Simulation summary

We ran LDA on a two-dimensional crystal of rhombohedral V₃NbTe₈ [R-3m] (1 layer) and found that its calculated band gap Eg is 0.00 eV.
When a trigonal ZrHfC(11-20) slab [P3m1] (8.2 Å film) is calculated with HISS, the calculated band gap Eg is 0.00 eV.
We ran HSE06 on LaPdCuSn2 [P4/nmm] and found that its calculated band gap Eg is 0.00 eV.
We ran mBEEF on tetragonal Al₂PbS₄ [P4/nbm] and found that its calculated band gap Eg is 2.59 eV.
When a tetragonal In₄Ag(100) slab [I4/m] (10.3 Å film) is calculated with HSE06, the calculated band gap Eg is 0.00 eV.
When MgHg3SeTe3 [Pmm2] is calculated with HSEsol, the calculated band gap Eg is 0.47 eV.
When orthorhombic ordered Ta₀.₅Nb₀.₅O₂F [Imm2] is calculated with HSE06, the calculated band gap Eg is 3.76 eV.
When Sr4Sb2O [I4mm] is calculated with PBE0, the calculated band gap Eg is 2.22 eV.
When the (100) surface of TaIrO4 [C2/m] (17.8 Å film) is calculated with sX-LDA, the calculated band gap Eg is 2.35 eV.
When NaMg2AlSe4 [I-42m] is calculated with SOGGA, the calculated band gap Eg is 2.41 eV.
We ran HSE06 on tetragonal tungstic oxide [P4/ncc] (remark: doubtful: the cell's symmetry or starting geometry may have kept it from a lower structure) and found that its calculated band gap Eg is 1.70 eV. In the lab, WO3 (P21/c) shows a band gap of 2.7 eV (n-type).
We ran rev-vdW-DF2 on tetragonal Sn₂Al₂Ba [P4/nmm] and found that its calculated band gap Eg is 0.00 eV.